First-principles data

Q: What does r²SCAN+rVV10 give for C6H14O2S2 (P-1)?
A: The electrons per atom (filled shells, S 3p) is 2.8 and the band centre from the valence band top (filled shells, S 3p) is -4.67 eV.

Task: estimate the r2SCAN result for Sc2S3 (R-3c).
Answer: electrons per atom (filled shells, Sc 3d) 1.6, electrons per atom (filled shells, S 3p) 4.8 and band centre from the valence band top (filled shells, S 3p) -2.13 eV

Q: What does r2SCAN give for Ga4CoLa (Pmma)?
A: The electrons per atom (filled shells, La 5d) is 2.2, the band centre from the Fermi level (filled shells, La 5d) is -2.92 eV, the electrons per atom (filled shells, La 4f) is 0.2, the band centre from the Fermi level (filled shells, La 4f) is -1.72 eV, the electrons per atom (filled shells, Co 3d) is 8.0 and the band centre from the Fermi level (filled shells, Co 3d) is -2.06 eV.

Task: estimate the r2SCAN result for AlInO3 (P63/mmc).
Answer: electrons per atom (filled shells, In 5s) 0.5, band centre from the valence band top (filled shells, In 5s) -4.96 eV, electrons per atom (filled shells, In 5p) 0.7, band centre from the valence band top (filled shells, In 5p) -3.28 eV, electrons per atom (filled shells, Al 3p) 0.7 and band centre from the valence band top (filled shells, Al 3p) -3.91 eV

Task: estimate the r2SCAN result for AgInSe2O6 (Pnma).
Answer: electrons per atom (filled shells, Ag 4d) 10, band centre from the valence band top (filled shells, Ag 4d) -0.83 eV, electrons per atom (filled shells, In 5s) 0.5, band centre from the valence band top (filled shells, In 5s) -6.07 eV, electrons per atom (filled shells, In 5p) 0.8 and band centre from the valence band top (filled shells, In 5p) -4.51 eV

Task: estimate the r2SCAN result for GaMg2As (Cm).
Answer: electrons per atom (filled shells, As 4p) 5.0 and band centre from the Fermi level (filled shells, As 4p) -3.53 eV

Task: estimate the r²SCAN+rVV10 result for InScAg2Se4 (I-4).
Answer: electrons per atom (filled shells, Se 4p) 4.8 and band centre from the valence band top (filled shells, Se 4p) -2.28 eV

Q: What does r²SCAN+rVV10 give for Bi2SbAs (R3m)?
A: The electrons per atom (filled shells, Bi 6s) is 1.9, the band centre from the Fermi level (filled shells, Bi 6s) is -11.10 eV, the electrons per atom (filled shells, Bi 6p) is 2.9, the band centre from the Fermi level (filled shells, Bi 6p) is -3.31 eV, the electrons per atom (filled shells, Sb 5s) is 1.8 and the band centre from the Fermi level (filled shells, Sb 5s) is -9.02 eV.

Q: What does r2SCAN give for Y4Ni3Cu (Pmm2)?
A: The electrons per atom (filled shells, Y 4d) is 2.1, the band centre from the Fermi level (filled shells, Y 4d) is -1.93 eV, the electrons per atom (filled shells, Ni 3d) is 8.9, the band centre from the Fermi level (filled shells, Ni 3d) is -1.78 eV, the electrons per atom (filled shells, Cu 3d) is 9.7 and the band centre from the Fermi level (filled shells, Cu 3d) is -3.48 eV.

Q: What does r²SCAN+rVV10 give for FrCmPo2 (R-3m)?
A: The electrons per atom (filled shells, Cm 6d) is 1.8, the band centre from the valence band top (filled shells, Cm 6d) is -2.38 eV, the electrons per atom (filled shells, Cm 5f) is 7.1, the band centre from the valence band top (filled shells, Cm 5f) is -3.42 eV, the electrons per atom (filled shells, Po 6p) is 4.7 and the band centre from the valence band top (filled shells, Po 6p) is -1.54 eV.

Q: What does r²SCAN+rVV10 give for InBa3Se4Br (I4/mcm)?
A: The electrons per atom (filled shells, Ba 5p) is 6.0, the band centre from the valence band top (filled shells, Ba 5p) is -12.46 eV, the electrons per atom (filled shells, In 5s) is 1.0, the band centre from the valence band top (filled shells, In 5s) is -6.02 eV, the electrons per atom (filled shells, In 5p) is 1.7 and the electrons per atom (filled shells, Se 4p) is 5.1.

Q: What does r2SCAN give for SnPd15Y4 (P4/mmm)?
A: The electrons per atom (filled shells, Y 4d) is 2.0, the band centre from the Fermi level (filled shells, Y 4d) is -2.77 eV, the electrons per atom (filled shells, Pd 4d) is 9.4, the band centre from the Fermi level (filled shells, Pd 4d) is -2.61 eV, the electrons per atom (filled shells, Sn 5s) is 1.4 and the band centre from the Fermi level (filled shells, Sn 5s) is -7.56 eV.

Task: estimate the r²SCAN+U result for Ba4Cr2WMoO12 (R-3m).
Answer: electrons per atom (filled shells, Mo 4d) 3.8, band centre from the valence band top (filled shells, Mo 4d) -4.04 eV, electrons per atom (filled shells, O 2p) 5.0 and band centre from the valence band top (filled shells, O 2p) -3.96 eV

Task: estimate the r2SCAN result for IrNiP (F-43m).
Answer: electrons per atom (filled shells, Ni 3d) 8.9, band centre from the Fermi level (filled shells, Ni 3d) -2.68 eV, electrons per atom (filled shells, Ir 5d) 7.9, band centre from the Fermi level (filled shells, Ir 5d) -4.14 eV, electrons per atom (filled shells, P 3p) 3.6 and band centre from the Fermi level (filled shells, P 3p) -6.80 eV

Task: estimate the r2SCAN result for LiRuF4 (P21/c).
Answer: electrons per atom (filled shells, Ru 4d) 6.0, band centre from the valence band top (filled shells, Ru 4d) -2.20 eV, electrons per atom (filled shells, F 2p) 5.6 and band centre from the valence band top (filled shells, F 2p) -5.39 eV

Task: estimate the r²SCAN+rVV10 result for C7H3NO6U (P212121).
Answer: electrons per atom (filled shells, U 6d) 1.7, band centre from the valence band top (filled shells, U 6d) -3.09 eV, electrons per atom (filled shells, U 5f) 2.6, band centre from the valence band top (filled shells, U 5f) -1.27 eV, electrons per atom (filled shells, C 2p) 2.5 and band centre from the valence band top (filled shells, C 2p) -4.70 eV

Q: What does r2SCAN give for Ir3RuSi2 (Pmc21)?
A: The electrons per atom (filled shells, Ru 4d) is 7.4, the band centre from the Fermi level (filled shells, Ru 4d) is -2.76 eV, the electrons per atom (filled shells, Ir 5d) is 8.0, the band centre from the Fermi level (filled shells, Ir 5d) is -3.65 eV, the electrons per atom (filled shells, Si 3p) is 2.7 and the band centre from the Fermi level (filled shells, Si 3p) is -5.31 eV.

Task: estimate the r²SCAN+rVV10 result for C6H17AsN2O5 (P-1).
Answer: electrons per atom (filled shells, As 4p) 1.2, band centre from the valence band top (filled shells, As 4p) -5.14 eV, electrons per atom (filled shells, O 2p) 5.0, band centre from the valence band top (filled shells, O 2p) -3.08 eV, electrons per atom (filled shells, N 2p) 3.5 and band centre from the valence band top (filled shells, N 2p) -5.69 eV

Q: What does r2SCAN give for Pt3Yb (Pm-3m)?
A: The electrons per atom (filled shells, Yb 5d) is 2.4, the band centre from the Fermi level (filled shells, Yb 5d) is -3.57 eV, the electrons per atom (filled shells, Yb 4f) is 13.3, the band centre from the Fermi level (filled shells, Yb 4f) is -1.01 eV, the electrons per atom (filled shells, Pt 5d) is 8.9 and the band centre from the Fermi level (filled shells, Pt 5d) is -3.02 eV.

Task: estimate the r2SCAN result for SnGa2Ba3Ge (Imm2).
Answer: electrons per atom (filled shells, Sn 5s) 1.5, band centre from the Fermi level (filled shells, Sn 5s) -7.11 eV, electrons per atom (filled shells, Sn 5p) 3.6, band centre from the Fermi level (filled shells, Sn 5p) -1.76 eV, electrons per atom (filled shells, Ge 4s) 1.5 and band centre from the Fermi level (filled shells, Ge 4s) -7.98 eV

Q: What does r2SCAN give for Eu2KF8 (C2/m)?
A: The electrons per atom (filled shells, F 2p) is 5.5 and the band centre from the Fermi level (filled shells, F 2p) is -1.73 eV.

Task: estimate the r²SCAN+U result for Rb2LiPuCl6 (Fm-3m).
Answer: electrons per atom (filled shells, Rb 4p) 6.0, band centre from the valence band top (filled shells, Rb 4p) -10.48 eV, electrons per atom (filled shells, Pu 6d) 1.9, electrons per atom (filled shells, Pu 5f) 5.3, band centre from the valence band top (filled shells, Pu 5f) -0.53 eV and electrons per atom (filled shells, Cl 3p) 5.5

Task: estimate the r2SCAN result for Li13P4N10Br3 (Fm-3m).
Answer: electrons per atom (filled shells, P 3p) 1.4, band centre from the valence band top (filled shells, P 3p) -5.98 eV, electrons per atom (filled shells, N 2p) 4.6, band centre from the valence band top (filled shells, N 2p) -2.63 eV, electrons per atom (filled shells, Br 4p) 5.7 and band centre from the valence band top (filled shells, Br 4p) -2.71 eV

Task: estimate the r2SCAN result for Li2(SH)(SeH) (Pm).
Answer: electrons per atom (filled shells, H 1s) 0.6, band centre from the valence band top (filled shells, H 1s) -4.30 eV, electrons per atom (filled shells, Se 4p) 4.9, band centre from the valence band top (filled shells, Se 4p) -1.55 eV, electrons per atom (filled shells, S 3p) 5.0 and band centre from the valence band top (filled shells, S 3p) -2.00 eV